Calculated properties

| Compound | Space group | Case | Functional | Result |
|---|---|---|---|---|
| diamond (carbon) | - | substitutional gold atom, charge -2, spin 1/2, about Cs symmetry, nucleus: C with 3 C at 1.48 to 1.49 Å and 1 Au at 1.92 Å, with the most spin | PBEsol on HSE06 geometries | A_iso(¹³C) 32.6 MHz; b(¹³C) (where A∥ = a + 2b) 35.0 MHz; net unpaired spin inside the atomic Voronoi polyhedron 0.278 electrons |
| 4H-silicon carbide | P6_3mc, no. 186 | pair made of a carbon-on-silicon antisite defect and a nitrogen dopant on a carbon site, 4H polytype, charge 0, spin 1/2, on the hexagonal site of C and the quasi-cubic site of Si, about Cs symmetry, nucleus: C with 4 Si at 1.88 to 1.90 Å, 4.41 Å from the atom with the most spin | HSE06 hybrid DFT | A_iso(¹³C) 17.7 MHz; b(¹³C) (where A∥ = a + 2b) 1.76 MHz; net unpaired spin inside the atomic Voronoi polyhedron 0.018 electrons; spin-up minus spin-down s occupation in the atom's PAW sphere 0.003 electrons; net p-electron spin within the atom's projector augmented-wave sphere 0.009 electrons |